DFT results

Within DFT (r2SCAN), V_Al (q = 0) (site 2 of 4) in YZr3Al8 (space group P3m1, #156) (36-atom cell) is found to have a displacement d_max of the most displaced host atom of 0.101 Å.
Within PET-OMat-S (machine-learned potential), a neutral P vacancy (site 2 of 4) in InGa6P4As3 (space group Cm) (42-atom cell, from the pure elements) is found to have an E_form of 3.1 eV.
Within PBEsol+DMFT, O_N (site 1 of 4) in Hf2Ti5N7 (space group R-3m, #166) (14.3% O) is found to have a largest long-lived d-shell local moment in the paramagnetic state of 0.099 μB and a largest instantaneous d-shell moment m_inst of 1.422 μB.
Within DFT (r2SCAN), Ba_La (20-fold site) in LaCo4B (space group P6/mmm, #191) (1 in 6) is found to have an energy of substitution of 1.5 eV.
B2PSb (space group R3m) was studied in DFT (PBEsol), where its calculated energy gap equals 0.3 eV.
The (010) facet of Hf3NbCN2 (space group Imm2, #44) (6.8 Å film) was studied in vdW-DF-cx, where its density of states within about 0.2 eV of the Fermi energy equals 0.400 states/eV per atom.
Within DFT (PBEsol), V_Au (q = 0) in LaAuSTe (space group Pbcm, #57) (32-atom cell) is found to have a calculated widest band gap in the vicinity of the Fermi level of 0.515 eV and a calculated highest occupied to lowest unoccupied eigenvalue gap of 0.000 eV.
ordered Al0.6In0.4P0.4Sb0.6 (space group Imm2, #44) was studied in DFT-LDA, where its direction-averaged hole mass m_h (harmonic mean) equals 0.140 m₀.
S_i (q = 0) in CeCuOS (space group P4/nmm, #129) (32-atom cell) was studied in DFT (PBEsol), where its density of states within about 0.4 eV of the Fermi energy equals 1.647 states/eV per atom, its spin polarization near the Fermi level equals 61.70 %, its total spin moment per cell equals 5.533 μB and its maximum site-projected spin moment equals 0.656 μB.
Br_Te (next to 1 Mo and 2 Nb) in NbMo3Se6Te2 (space group P1, #1) (1 in 4) was studied in rVV10 (remark: doubtful: it relaxed to a cell whose proportions differ from the given one's by over 8%), where its energy of substitution equals -1.3 eV.
V_Ga (q = 0) (site 6 of 6) in ordered In0.25Ga0.75Sb (space group R3m, #160) (48-atom cell) was studied in DFT (r2SCAN), where its calculated highest occupied to lowest unoccupied eigenvalue gap equals 0.000 eV.
Within DFT (r2SCAN), the (11-20) facet of Nb4V2Mo3 (space group P-3m1, #164) (9.0 Å film) is found to have an E_surf of 2.6 J/m^2.